Computed values

We ran DFT-r2SCAN on Ru₂Ta₂La (I4/mmm) and found that its La 5d orbital occupancy per atom is 2.1, its barycentre of the filled part of the La 5d band referenced to the Fermi energy is -2.12 eV, its La 4f orbital occupancy per atom is 0.2, its barycentre of the filled part of the La 4f band referenced to the Fermi energy is -1.75 eV, its Ta 5d orbital occupancy per atom is 3.8 and its barycentre of the filled part of the Ta 5d band referenced to the Fermi energy is -2.46 eV.
When Y2MgPt4Ga3 (P-4m2) is calculated with DFT-r2SCAN, the Y 4d orbital occupancy per atom is 1.9, the barycentre of the filled part of the Y 4d band referenced to the Fermi energy is -2.87 eV, the Pt 5d orbital occupancy per atom is 9.0, the barycentre of the filled part of the Pt 5d band referenced to the Fermi energy is -3.77 eV, the Ga 4s orbital occupancy per atom is 1.3 and the barycentre of the filled part of the Ga 4s band referenced to the Fermi energy is -7.16 eV.
When CaSrSi₂P₄ (I-4) is calculated with DFT-r2SCAN, the Si 3p orbital occupancy per atom is 2.5, the P 3p orbital occupancy per atom is 4.2 and the normalized first moment of the occupied P 3p projected density of states about the VBM is -2.72 eV.
We ran r2SCAN+rVV10 on Ga4HCl6 (Pmn21) and found that its Ga 4s orbital occupancy per atom is 1.5, its normalized first moment of the occupied Ga 4s projected density of states about the VBM is -3.50 eV, its Ga 4p orbital occupancy per atom is 1.2, its H 1s orbital occupancy per atom is 1.1, its normalized first moment of the occupied H 1s projected density of states about the VBM is -3.46 eV and its Cl 3p orbital occupancy per atom is 5.4.
When IrMo₄Zr₉ (P6₃/mmc) is calculated with DFT-r2SCAN, the Zr 4d orbital occupancy per atom is 3.0, the barycentre of the filled part of the Zr 4d band referenced to the Fermi energy is -1.63 eV, the Mo 4d orbital occupancy per atom is 5.3, the barycentre of the filled part of the Mo 4d band referenced to the Fermi energy is -2.00 eV, the Ir 5d orbital occupancy per atom is 8.0 and the barycentre of the filled part of the Ir 5d band referenced to the Fermi energy is -3.56 eV.
When Li4SnSe4 (Pnma) is calculated with DFT-r2SCAN, the Sn 5s orbital occupancy per atom is 1.2, the normalized first moment of the occupied Sn 5s projected density of states about the VBM is -7.50 eV, the Sn 5p orbital occupancy per atom is 2.1, the Se 4p orbital occupancy per atom is 5.0 and the normalized first moment of the occupied Se 4p projected density of states about the VBM is -1.48 eV.
When La6AsSe5 (C2/m) is calculated with r2SCAN+rVV10, the La 5d orbital occupancy per atom is 2.1, the La 4f orbital occupancy per atom is 0.2, the barycentre of the filled part of the La 4f band referenced to the Fermi energy is -2.32 eV, the As 4s orbital occupancy per atom is 1.4, the barycentre of the filled part of the As 4s band referenced to the Fermi energy is -10.76 eV and the As 4p orbital occupancy per atom is 3.7.
We ran DFT-r2SCAN on VCoNi2 (Amm2) and found that its V 3d orbital occupancy per atom is 4.0, its barycentre of the filled part of the V 3d band referenced to the Fermi energy is -2.66 eV, its Co 3d orbital occupancy per atom is 7.8, its barycentre of the filled part of the Co 3d band referenced to the Fermi energy is -2.55 eV, its Ni 3d orbital occupancy per atom is 8.8 and its barycentre of the filled part of the Ni 3d band referenced to the Fermi energy is -2.58 eV.
We ran r2SCAN+rVV10 on PaBiS₄ (C2/m) and found that its S 3p orbital occupancy per atom is 4.4 and its normalized first moment of the occupied S 3p projected density of states about the VBM is -1.87 eV.
We ran r2SCAN+rVV10 on C₁₁H₁₄N₂O₄S (P2₁) and found that its N 2p orbital occupancy per atom is 3.9, its normalized first moment of the occupied N 2p projected density of states about the VBM is -6.35 eV, its S 3p orbital occupancy per atom is 1.4 and its normalized first moment of the occupied S 3p projected density of states about the VBM is -8.01 eV.
When NbHfP (Pnma) is calculated with DFT-r2SCAN, the Hf 5d orbital occupancy per atom is 3.1, the barycentre of the filled part of the Hf 5d band referenced to the Fermi energy is -2.85 eV, the Nb 4d orbital occupancy per atom is 4.4, the barycentre of the filled part of the Nb 4d band referenced to the Fermi energy is -2.75 eV, the P 3p orbital occupancy per atom is 3.6 and the barycentre of the filled part of the P 3p band referenced to the Fermi energy is -4.96 eV.
When UTe₂Br (C2/m) is calculated with r2SCAN+rVV10, the U 6d orbital occupancy per atom is 2.6, the U 5f orbital occupancy per atom is 2.9, the barycentre of the filled part of the U 5f band referenced to the Fermi energy is -0.95 eV, the Te 5s orbital occupancy per atom is 1.7, the barycentre of the filled part of the Te 5s band referenced to the Fermi energy is -10.67 eV and the Te 5p orbital occupancy per atom is 4.1.
We ran r2SCAN+rVV10 on NpRh₂Cs₂S₆ (C2/m) and found that its Cs 5p orbital occupancy per atom is 5.9, its normalized first moment of the occupied Cs 5p projected density of states about the VBM is -9.33 eV, its Rh 4d orbital occupancy per atom is 7.8, its normalized first moment of the occupied Rh 4d projected density of states about the VBM is -2.75 eV, its Np 6d orbital occupancy per atom is 2.4 and its Np 5f orbital occupancy per atom is 4.0.
When Zn₅Ni₆Nb (P2/m) is calculated with DFT-r2SCAN, the Nb 4d orbital occupancy per atom is 4.7, the barycentre of the filled part of the Nb 4d band referenced to the Fermi energy is -3.20 eV, the Ni 3d orbital occupancy per atom is 9.0, the barycentre of the filled part of the Ni 3d band referenced to the Fermi energy is -2.09 eV, the Zn 3d orbital occupancy per atom is 10 and the barycentre of the filled part of the Zn 3d band referenced to the Fermi energy is -7.52 eV.
We ran r2SCAN+rVV10 on AuTeCl (P2₁/c) and found that its Cl 3p orbital occupancy per atom is 5.5 and its normalized first moment of the occupied Cl 3p projected density of states about the VBM is -2.42 eV.
When AuLa₈Ge₅ (I-4) is calculated with DFT-r2SCAN, the La 5d orbital occupancy per atom is 2.0, the barycentre of the filled part of the La 5d band referenced to the Fermi energy is -1.82 eV, the La 4f orbital occupancy per atom is 0.1, the barycentre of the filled part of the La 4f band referenced to the Fermi energy is -1.26 eV, the Au 5d orbital occupancy per atom is 9.5 and the barycentre of the filled part of the Au 5d band referenced to the Fermi energy is -4.98 eV.